Calculated properties

compound	symmetry	system	functional	remark	surface energy γ [J m-2]	measured
(110) chalcopyrite CuGaSe$_2$ surface	-	10.0-Å-thick slab	PET-OMat-S (machine-learned potential)	-	0.3	-
NiAs-type CrTe	P63/mmc	(10-10) surface, 3.5 Å film	DFT-PBEsol	-	0.5	-
TaTiRu$_2$ intermetallic	#123	(110) face, 6.5-Å-thick slab	DFT-PBE	doubtful: it includes the strain energy of another functional's geometry	2.3	-
(11$\bar{2}$0) InAlNSb surface	#156	7.8-Å-thick slab	PBE+D3	doubtful: it includes the strain energy of another functional's geometry	0.3	-
IrNiCuAl3	P4mm	(110) surface, 8.4 Å film	MACE-MPA-0 (machine-learned potential)	-	1.4	-
CoRu intermetallic	#63	(001) face, 11.7-Å-thick slab	MACE-MPA-0 (machine-learned potential)	-	2.6	-
Pb$_3$CdS$_4$ (lead cadmium sulfide)	#166	(11$\bar{2}$0) face, 6.1-Å-thick slab	DFT-PBE	-	0.4	-
tetragonal WSi2	I4/mmm	(110) surface, 6.8 Å film	AM05	doubtful: it includes the strain energy of another functional's geometry	2.5	-
K	Im-3m	(110) surface, 14.9 Å film	WC	doubtful: it includes the strain energy of another functional's geometry	0.1	K (bcc, Im-3m): mean surface energy 0.149 J/m²
(11$\bar{2}$0) TiSiC$_2$ surface	#160	4.8-Å-thick slab	PET-MAD-S 1.6+D3(BJ) (machine-learned potential)	-	2.4	-
(001) C54 TiGe$_2$ surface	-	6.6-Å-thick slab	DFT-PBEsol	-	1.8	-
FePtNi intermetallic	#156	(11$\bar{2}$0) face, 5.3-Å-thick slab	SevenNet-l3i5 (machine-learned potential)	-	1.4	-
WMo$_2$ intermetallic	#63	(001) face, 6.7-Å-thick slab	PET-OMAD-S (machine-learned potential)	-	3.2	-
D022 TiAl3	I4/mmm	(100) surface, 5.8 Å film	DFT (LDA)	doubtful: it includes the strain energy of another functional's geometry	2.1	-
MgGeAs2	I-42d	(110) surface, 10.6 Å film	PBE+D3	doubtful: it includes the strain energy of another functional's geometry	0.8	-
CsSrBr$_3$ (cesium strontium bromide)	#62	(001) face, 12.1-Å-thick slab	WC	doubtful: it includes the strain energy of another functional's geometry	0.2	-